First-principles data

At the r2SCAN molecular dynamics level, the recoil ejection of Hf from the surface of m-HfO2(001), bare and reconstructed, then with O replaced by 2 Cl at 2.8 per nm² (kick along the outward normal to Hf, 4 Hf-O and 2 Hf-Cl bonds to the surface, 3.39 Å below the highest atom, 1.06 nm² cell at 0 K, one trajectory at 15.22 eV recoil) (remark: may be off, as the trajectory didn't conserve energy well) shows a potential energy gain after 192.31 fs of 10.28 eV, a potential energy gain after 291.3 fs of 10.23 eV, a potential energy gain after 354.3 fs of 11.28 eV, a potential energy gain after 405.3 fs of 11.23 eV, a potential energy gain after 483.82 fs of 10.24 eV and a potential energy gain after 549.82 fs of 10.38 eV. At the transition-state theory with Eckart tunneling on PBE0-D3(BJ)//ωB97X-D3(BJ) level, the gas-phase oxidative addition Ir(hfac)(CO)2 + NH3 → IrH(hfac)(NH2)(CO)2, hfac = 1,1,1,5,5,5-hexafluoropentane-2,4-dionate (hfac: hexafluoroacetylacetonate) (remark: the same calculation in ωB97M-V missed its lab check on rates; may be far slower at low pressure) shows a log10 of the bimolecular rate constant in cm³/(molecule·s) at 100 °C (high-pressure limit) of -31.8, a log10 of the bimolecular rate constant in cm³/(molecule·s) at 200 °C (high-pressure limit) of -27.9, a log10 of the bimolecular rate constant in cm³/(molecule·s) at 300 °C (high-pressure limit) of -25.2 and a log10 of the bimolecular rate constant in cm³/(molecule·s) at 400 °C (high-pressure limit) of -23.4. According to transition-state theory on ωB97M-V//r2SCAN+rVV10, the reaction P(SiH3)3(g) + Cl* → P(SiH3)2* + SiH3Cl(g) (exchange with a surface group; the two bonds swap partners) at a surface Ge atom on Cl-covered Ge(001)-2×1 (2.56 nm² surface cell) (remark: not checked against measurements) has a base-10 logarithm of the per-site rate (s⁻¹, per free site) of barrier crossing from the gas at 1 Torr and 300 °C of -2.9, a base-10 logarithm of the per-site rate (s⁻¹, per free site) of barrier crossing from the gas at 1 Torr and 400 °C of -2.7, a base-10 logarithm of the per-site rate (s⁻¹, per free site) of barrier crossing from the gas at 1 Torr and 500 °C of -2.5, a base-10 logarithm of the rate constant (s⁻¹) at 300 °C, with the adsorbed state as the initial state of 5.7, a base-10 logarithm of the rate constant (s⁻¹) at 400 °C, with the adsorbed state as the initial state of 6.5 and a base-10 logarithm of the rate constant (s⁻¹) at 500 °C, with the adsorbed state as the initial state of 7.0. At the r²SCAN level, interstitial O at the Σ5 (310)[001] symmetric tilt grain boundary in bcc Mo (one O atom per 0.31 nm² of GB area, tension normal to the GB at 0 K, lateral lattice parameters fixed, 52-site bicrystal, minimum width 5.2 Å, GB spacing 13 Å) (remark: not checked against measurements) shows a last normal stress before it first gives way of 20.8 GPa. At the DD-PBE0 on HSE06 geometries level, a defect pair of a Ti-on-Ga substitution and the Ga vacancy in monoclinic gallium sesquioxide (charge +1, spin 1/2, on the Ga site with 4 O at a mean 1.84 Å and the Ga site with 4 O at a mean 1.84 Å, about C2 symmetry, nucleus: Ti with 6 O at 1.86 to 2.05 Å, part of the defect, 3.67 Å from the atom with the most spin) (remark: the ground state is unsure; may be spin-contaminated) shows a site spin magnetisation (Voronoi-cell integration) of 0.029 electrons. At the LAK with a full core hole on r2SCAN geometries level, an O atom (neighbours Ga at 1.81 Å (which has 4 O), Ga at 1.85 Å (4 O), Zn at 1.99 Å (5 O)) in a-In–Ga–Zn–O with cation ratio In:Ga:Zn = 1:4:1 (melt-quench model no. 1, without defects, 1 eV smearing, energy calibration from the experimental ZnO peak position) (remark: such values missed their lab check; a learned potential made the glass) shows a leading-edge position of the O K-edge XAS at σ_abs = 0.25 Mb of 532.70 eV, a centre of gravity of the oxygen K-edge X-ray absorption spectrum over 528–548 eV of 538.57 eV, an O K-edge XAS peak position (1st of 3 peaks) of 534.6 eV, an E_peak (O K-edge XAS, 2nd of 3 peaks) of 536.6 eV and an O K-edge XANES peak position (peak 3 of 3) of 542.6 eV. At the HSE level, the Ag interstitial in FeSi-type ruthenium monosilicide (remark: an unsure finite-size correction; a lower state may be missing; spin-orbit coupling matters here, and is left out; less sure for a partly filled d or f shell; a charge may not be stable; this method missed its lab check) shows an acceptor ionization energy (0/−1) of 0.49 eV and a (0/−1) acceptor level below the conduction band of 0.25 eV. According to r2SCAN+rVV10, the reaction Ge-Se + H2 → Ge-H + H-Se of one molecule with one Ge-Se bond in GeSe (amorphous) (at one 2.48 Å bond picked for a low transition state, with the attacked Ge bonded to 2 Se and 2 Ge, and the leaving Se to 2 Ge at an angle of 86° to the bond, in the product) (remark: a learned potential made the glass; other bonds change too) has a distance between the attacked Ge and the leaving Se of 3.64 angstrom, a distance of the molecule's attacking hydrogen atom from the attacked germanium atom of 1.55 angstrom, an internuclear distance r between the attacking and transferred H atoms of the molecule of 4.07 angstrom and a r(leaving Se···transferred H) of 1.48 angstrom.